First-principles data

With HSE06, we obtain for FeBi$_6$O$_{12}$ (R-3) a largest spin moment on one atom of 3.147 μB.
With vdW-DF-cx, we obtain for MgV$_2$O$_5$ (Cmcm) (+2.4% [001] uniaxial strain, lateral dimensions fixed) a largest spin moment on one atom of 0.994 μB.
Calculations on Y$_5$Mo$_2$O$_{12}$ (C2/m) with HSE06 yield a largest spin moment on one atom of 0.342 μB.
With r²SCAN, we obtain for Tl$_{14}$Mn$_2$O$_9$ (P3) a largest spin moment on one atom of 4.360 μB.
Calculations on Cs$_2$NaMnH$_6$ (P-3m1) ((0001) in-plane biaxial strain of +3%) with B1WC yield a largest spin moment on one atom of 2.107 μB.
With r2SCAN+D3(BJ), we obtain for ZnIrF$_6$ (R-3) a largest spin moment on one atom of 0.601 μB.
With BEEF-vdW, we obtain for Nd2AlNO3 (I4mm) a largest spin moment on one atom of 2.905 μB.
With HSE06, we obtain for K2RuI6 (Fm-3m) a largest spin moment on one atom of 1.606 μB.